BaSrSnTiO6 [Pmmm, orthorhombic] by PBEsol => conduction-band effective mass 0.40 m_e